We ran r2SCAN with half a core hole on the mean spectrum of 8 random O atoms in amorphous indium-gallium oxide (2:1 In:Ga) (quenched structure 6, no defects, broadening of 1 eV, energy axis shifted so the ZnO peak matches experiment) (remark: not checked against measurements; a learned potential made the glass) and found that its O K-edge absorption cross section at the 1st of 2 peaks is 0.97 Mb and its absolute height of the 2nd of 2 peaks in the oxygen K-edge absorption spectrum is 0.91 Mb.

We ran r2SCAN with half a core hole on an O atom (neighbours Ga at 1.96 Å (which has 4 O), Ga at 1.97 Å (4 O), In at 2.17 Å (4 O); 2.24 Å from the defect) at an O vacancy (charge +2; the missing O was bonded to 3 In and 1 Ga; nearest metals Ga at 2.0 Å, In at 2.3 Å, In at 2.7 Å, In at 2.8 Å and In at 3.1 Å) in amorphous indium-gallium oxide (3:1 In:Ga) (1 eV line broadening, absolute energy scale set by the measured peak of ZnO) (remark: not checked against measurements; a learned potential made the glass) and found that its O K-edge absorption cross section at the 1st of 2 peaks is 1.27 Mb and its absolute height of the 2nd of 2 peaks in the oxygen K-edge absorption spectrum is 0.57 Mb.

When an O atom (neighbours Zn at 1.98 Å (which has 4 O), Zn at 1.99 Å (4 O), Zn at 2.02 Å (4 O), In at 2.07 Å (5 O)) in amorphous InGaZnO4 of low density (4.75 g/cm³) (defect-free, quenched sample 5, 1 eV broadening, energy scale calibrated to ZnO's measured peak) is calculated with LAK with a full core hole on r2SCAN geometries (remark: not checked against measurements; a learned potential made the glass), the O K-edge absorption cross section at the 1st of 2 peaks is 1.25 Mb and the absolute height of the 2nd of 2 peaks in the oxygen K-edge absorption spectrum is 0.53 Mb.

We ran r2SCAN with a full core hole on an O atom (neighbours Ga at 1.90 Å (which has 4 O), Ga at 1.93 Å (5 O), Ga at 2.01 Å (5 O), Zn at 2.05 Å (4 O); 2.34 Å from the defect) at an O vacancy (charge 0; the missing O was bonded to 1 In, 1 Ga and 2 Zn; nearest metals Zn at 1.7 Å, In at 1.7 Å, Zn at 1.8 Å, Ga at 2.4 Å and Ga at 3.6 Å) in amorphous multicomponent oxide with In, Ga and Zn cations in a mole ratio of 1:4:1 (1 eV line broadening, absolute energy scale set by the measured peak of ZnO) (remark: not checked against measurements; a learned potential made the glass) and found that its O K-edge absorption cross section at the 1st of 3 peaks is 1.55 Mb, its absolute height of the 2nd of 3 peaks in the oxygen K-edge absorption spectrum is 0.56 Mb and its σ_abs at the 3rd of 3 O K-edge peaks is 0.55 Mb.

When an O atom (neighbours Zn at 1.86 Å (which has 3 O), Ga at 1.90 Å (4 O), Ga at 1.90 Å (4 O); 3.92 Å from the defect) at an O vacancy (charge +2; the missing O was bonded to 2 Ga and 1 Zn; nearest metals Ga at 2.0 Å, Ga at 2.3 Å, Zn at 2.5 Å, Ga at 3.1 Å and Ga at 3.4 Å) in amorphous Ga-Zn oxide (Ga:Zn = 2:1) (1 eV broadening, energy scale calibrated to ZnO's measured peak) is calculated with r2SCAN with a full core hole (remark: not checked against measurements; a learned potential made the glass; includes a lasting rearrangement of the glass), the cross-section at the top of the only O K-edge NEXAFS peak is 1.30 Mb.

When an O atom (neighbours Zn at 1.94 Å (which has 4 O), Zn at 1.97 Å (5 O), Zn at 1.99 Å (4 O), Zn at 2.06 Å (4 O)) in amorphous gallium-zinc oxide (1:5 Ga:Zn) (quenched structure 6, no defects, broadening of 1 eV, energy axis shifted so the ZnO peak matches experiment) is calculated with LAK with a full core hole on r2SCAN geometries (remark: not checked against measurements; a learned potential made the glass), the O K-edge absorption cross section at the 1st of 4 peaks is 1.12 Mb, the absolute height of the 2nd of 4 peaks in the oxygen K-edge absorption spectrum is 0.78 Mb, the σ_abs at the 3rd of 4 O K-edge peaks is 0.48 Mb and the σ_abs at the 4th of 4 O K-edge maxima is 0.38 Mb.

We ran LAK with a full core hole on r2SCAN geometries on an O atom (neighbours Ga at 1.78 Å (which has 4 O), Ga at 1.83 Å (5 O)) in amorphous Ga2O3 (quenched structure 7, no defects, broadening of 1 eV, energy axis shifted so the ZnO peak matches experiment) (remark: not checked against measurements; a learned potential made the glass) and found that its O K-edge absorption cross section at the 1st of 3 peaks is 1.17 Mb, its absolute height of the 2nd of 3 peaks in the oxygen K-edge absorption spectrum is 0.85 Mb and its σ_abs at the 3rd of 3 O K-edge peaks is 0.59 Mb.

We ran r2SCAN with a full core hole on an O atom (neighbours Ga at 1.91 Å (which has 4 O), Ga at 1.92 Å (4 O), In at 2.28 Å (5 O), In at 2.38 Å (6 O)) in amorphous multicomponent oxide with In, Ga and Zn cations in a mole ratio of 1:2:1 (quenched structure 5, no defects, broadening of 1 eV, energy axis shifted so the ZnO peak matches experiment) (remark: not checked against measurements; a learned potential made the glass) and found that its O K-edge absorption cross section at the 1st of 3 peaks is 1.22 Mb, its absolute height of the 2nd of 3 peaks in the oxygen K-edge absorption spectrum is 0.89 Mb and its σ_abs at the 3rd of 3 O K-edge peaks is 0.40 Mb.

We ran LAK with a full core hole on r2SCAN geometries on an O atom (neighbours Ga at 1.85 Å (which has 4 O), Ga at 1.88 Å (5 O), Zn at 2.02 Å (4 O)) in amorphous gallium-zinc oxide (5:1 Ga:Zn) (quenched structure 1, no defects, broadening of 1 eV, energy axis shifted so the ZnO peak matches experiment) (remark: not checked against measurements; a learned potential made the glass) and found that its O K-edge absorption cross section at the 1st of 3 peaks is 1.32 Mb, its absolute height of the 2nd of 3 peaks in the oxygen K-edge absorption spectrum is 1.06 Mb and its σ_abs at the 3rd of 3 O K-edge peaks is 0.54 Mb.

We ran r2SCAN with a full core hole on an O atom (neighbours Ga at 1.94 Å (which has 4 O), Ga at 2.00 Å (4 O), In at 2.16 Å (6 O), In at 2.52 Å (6 O); 1.98 Å from the defect) at an O vacancy (charge 0; the missing O was bonded to 1 In and 2 Ga; nearest metals In at 1.6 Å, Ga at 1.8 Å, Ga at 2.1 Å, In at 2.9 Å and In at 3.6 Å) in amorphous multicomponent oxide with In, Ga and Zn cations in a mole ratio of 2:3:1 (1 eV line broadening, absolute energy scale set by the measured peak of ZnO) (remark: not checked against measurements; a learned potential made the glass) and found that its O K-edge absorption cross section at the 1st of 4 peaks is 1.03 Mb, its absolute height of the 2nd of 4 peaks in the oxygen K-edge absorption spectrum is 1.02 Mb, its σ_abs at the 3rd of 4 O K-edge peaks is 0.40 Mb and its σ_abs at the 4th of 4 O K-edge maxima is 0.43 Mb.

We ran LAK with a full core hole on r2SCAN geometries on an O atom (neighbours Zn at 1.84 Å (which has 4 O), Zn at 1.98 Å (4 O), Zn at 2.05 Å (5 O), In at 2.16 Å (6 O)) in amorphous indium-zinc oxide (1:5 In:Zn) (quenched structure 3, no defects, broadening of 1 eV, energy axis shifted so the ZnO peak matches experiment) (remark: not checked against measurements; a learned potential made the glass) and found that its O K-edge absorption cross section at the 1st of 4 peaks is 0.79 Mb, its absolute height of the 2nd of 4 peaks in the oxygen K-edge absorption spectrum is 0.85 Mb, its σ_abs at the 3rd of 4 O K-edge peaks is 0.76 Mb and its σ_abs at the 4th of 4 O K-edge maxima is 0.39 Mb.

When an O atom (neighbours Ga at 1.83 Å (which has 4 O), Zn at 2.07 Å (4 O), In at 2.16 Å (6 O), In at 2.29 Å (6 O)) in amorphous multicomponent oxide with In, Ga and Zn cations in a mole ratio of 1:1:2 (quenched structure 8, no defects, broadening of 1 eV, energy axis shifted so the ZnO peak matches experiment) is calculated with LAK with a full core hole on r2SCAN geometries (remark: not checked against measurements; a learned potential made the glass), the O K-edge absorption cross section at the 1st of 4 peaks is 1.08 Mb, the absolute height of the 2nd of 4 peaks in the oxygen K-edge absorption spectrum is 1.16 Mb, the σ_abs at the 3rd of 4 O K-edge peaks is 0.56 Mb and the σ_abs at the 4th of 4 O K-edge maxima is 0.32 Mb.

When an O atom (neighbours Zn at 1.93 Å (which has 4 O), Zn at 1.96 Å (5 O), Zn at 1.99 Å (4 O), Zn at 2.06 Å (4 O)) in amorphous multicomponent oxide with In, Ga and Zn cations in a mole ratio of 2:1:3 (quenched structure 5, no defects, broadening of 1 eV, energy axis shifted so the ZnO peak matches experiment) is calculated with LAK with a full core hole on r2SCAN geometries (remark: not checked against measurements; a learned potential made the glass), the O K-edge absorption cross section at the 1st of 3 peaks is 1.14 Mb, the absolute height of the 2nd of 3 peaks in the oxygen K-edge absorption spectrum is 1.16 Mb and the σ_abs at the 3rd of 3 O K-edge peaks is 0.37 Mb.

When an O atom (neighbours Zn at 2.00 Å (which has 4 O), Zn at 2.05 Å (4 O), In at 2.20 Å (6 O), In at 2.22 Å (5 O)) in amorphous indium-zinc oxide (1:2 In:Zn) (quenched structure 7, no defects, broadening of 1 eV, energy axis shifted so the ZnO peak matches experiment) is calculated with r2SCAN with a full core hole (remark: not checked against measurements; a learned potential made the glass), the O K-edge absorption cross section at the 1st of 3 peaks is 1.07 Mb, the absolute height of the 2nd of 3 peaks in the oxygen K-edge absorption spectrum is 0.70 Mb and the σ_abs at the 3rd of 3 O K-edge peaks is 0.62 Mb.

When an O atom (of a hydroxyl; neighbours In at 2.13 Å (which has 6 O), In at 2.16 Å (6 O); H at 0.992 Å; 0.99 Å from the defect) at interstitial H (charge +1; as a hydroxyl; nearest metals In at 2.6 Å, In at 2.7 Å, In at 3.0 Å, In at 3.1 Å and In at 3.1 Å) in amorphous indium-zinc oxide (2:1 In:Zn) (1 eV line broadening, absolute energy scale set by the measured peak of ZnO) is calculated with r2SCAN with a full core hole (remark: not checked against measurements; a learned potential made the glass; includes a lasting rearrangement of the glass), the O K-edge absorption cross section at the 1st of 2 peaks is 0.64 Mb and the absolute height of the 2nd of 2 peaks in the oxygen K-edge absorption spectrum is 1.47 Mb.

When an O atom (neighbours Ga at 1.87 Å (which has 4 O), Zn at 1.99 Å (4 O), Zn at 2.14 Å (4 O), Ga at 2.14 Å (5 O)) in amorphous multicomponent oxide with In, Ga and Zn cations in a mole ratio of 3:1:2 (quenched structure 5, no defects, broadening of 1 eV, energy axis shifted so the ZnO peak matches experiment) is calculated with LAK with a full core hole on r2SCAN geometries (remark: not checked against measurements; a learned potential made the glass), the O K-edge absorption cross section at the 1st of 4 peaks is 1.48 Mb, the absolute height of the 2nd of 4 peaks in the oxygen K-edge absorption spectrum is 1.13 Mb, the σ_abs at the 3rd of 4 O K-edge peaks is 0.35 Mb and the σ_abs at the 4th of 4 O K-edge maxima is 0.38 Mb.